Ta7Ni6(10-11) surface in R-3m, 12.5 Å slab; HSE; workfunction: 4.32 eV
TiPo(10-10) surface in P6_3/mmc, 6.5 Å slab; HSE; workfunction: 3.95 eV
U2Rh2In(100) surface in P4/mbm, 11.3 Å slab; DFT-LDA; workfunction: 3.46 eV
MoNiSi in Pnma, (001) surface, 10.4 Å film; HSE; workfunction: 4.44 eV
Sc2SiTe(10-10) surface in R-3m, 3.4 Å slab; DFT-LDA (remark: doubtful); workfunction: 4.53 eV
Co2AgCu2Al5 in Cm, (010) surface, 8.0 Å film; r²SCAN; workfunction: 4.66 eV
Ta5W4Cu(110) surface in P4/mmm, 6.8 Å slab; r2SCAN+SOC; workfunction: 4.87 eV
MgTiCuIn, film, in (110) orientation,, film thickness ~11 Å; N12; workfunction: 3.71 eV
Zr2V3Pt(10-10) surface in P6_3/mmc, 8.8 Å slab; GGA-PBEsol; workfunction: 3.73 eV
HfAgCuIn(110) surface in F-43m, 11.5 Å slab; r²SCAN; workfunction: 4.55 eV
TaNiGa(10-10) surface in P-62m, 21.7 Å slab; BEEF-vdW; workfunction: 4.41 eV
Pt2SnBi, (001) film, about 15 Å thick ({10-10} on the underlying hexagonal axes), with As for the outermost Bi; GGA-PBEsol; workfunction: 5.09 eV
Rh(0001) surface in R-3m, 13.1 Å slab; GGA-PBEsol; workfunction: 5.24 eV; vs measured: Rh (Fm-3m): work function 4.98 eV (thermionic)
TaAlN2 in P3m1, (11-20) surface, 4.7 Å film; GGA-PBEsol; workfunction: 3.42 eV
Ta2CN in Cmc21, (110) surface, 4.1 Å film; HSE03; workfunction: 2.98 eV
Tc2P3(100) surface in C2/m, 5.1 Å slab; r2SCAN+SOC; workfunction: 4.99 eV
Mg5Zr4, film, in (101) orientation,, approximately 8 Å in thickness, {103}-oriented in the parent tetragonal frame, zinc in place of the outermost magnesium; GGA-PBEsol; workfunction: 3.80 eV
Au3In2Bi2(001) surface in C2/m, 11.5 Å slab; optB88-vdW; workfunction: 4.03 eV
Sc5Co(100) surface in C2/m, 10.1 Å slab; HSE; workfunction: 3.17 eV
Ca3Mg2Ga4 in C2/m, (010) surface, 9.0 Å film; BEEF-vdW; workfunction: 3.66 eV
Co2AuCuSn4(10-10) surface in P-3m1, 10.5 Å slab; EV93; workfunction: 3.80 eV
BaAu2Al3 in C2/m, (110) surface, 4.2 Å film; MS0; workfunction: 2.54 eV
MgCuP in F-43m, (110) surface, 6.1 Å film; GGA-PBEsol; workfunction: 3.83 eV
NbRh5(100) surface in Cmmm, 3.8 Å slab; v2-sregTM; workfunction: 4.86 eV
Ti2Ga5(100) surface in P4/mbm, 9.0 Å slab; r2SCAN+SOC; workfunction: 3.92 eV
LaNiGeN(100) surface in P4/nmm, 7.6 Å slab; DFT-LDA; workfunction: 3.17 eV
NpRh2Ge2(100) surface in I4/mmm, 4.0 Å slab; r²SCAN; workfunction: 4.18 eV
Hf5MoRu4 in P4/mmm, (110) surface, 6.8 Å film; GGA-PBEsol; workfunction: 4.52 eV
FeIr5(010) surface in Cm, 8.1 Å slab; HSE; workfunction: 4.69 eV
Hf2Zn2Ga in Cmmm, (110) surface, 12.0 Å film; GGA-PBEsol; workfunction: 3.81 eV
LaRh4Sn6(001) surface in I-42m, 14.4 Å slab; r2SCAN+SOC; workfunction: 4.73 eV
Sc3Rh2(0001) surface in P-3m1, 11.0 Å slab; HSE; workfunction: 2.85 eV